First-principles data

Sc₂MoO₆ in P4₂/mnm by r²SCAN+U → K0 197 GPa
Y₂O₂(O₂) in C2/m by r2SCAN → formation enthalpy -3.23 eV/atom
HfMnAs(101) in Pnma by r²SCAN+rVV10 → vacuum work function 3.91 eV
LaMn₆Ge₆ in Cmmm by r2SCAN → cell volume per atom 16.6 A^3/atom
Ti₄C₃(201) in C2/m by r2SCAN → E_surf 2.48 J/m2
strontium metatantalate in Pnma by HSE06 → minimum vertical separation between the two lowest conduction bands near the CBM (HSE06, up to 5 eV) 0.17 eV
Ca7InV8O16 in C2 by HSE06 → theoretical band gap 1.87 eV
TaRh(101) in P4/mmm by PBEsol → E_surf 2.60 J/m2
ZrGeSb in P4/nmm by r2SCAN → net magnetic moment μ 0.00 μ_B/atom
half-Heusler CuCdSb(110) by r2SCAN → E_surf 0.64 J/m2
perovskite lanthanum vanadium trioxide(010) in Pnma by r²SCAN+U+rVV10 → E_surf 1.60 J/m2
SrPdTl₂ in Cmcm, neutral strontium vacancy by r2SCAN → M_tot(with vacancy) − M_tot(pristine) 0.00 μB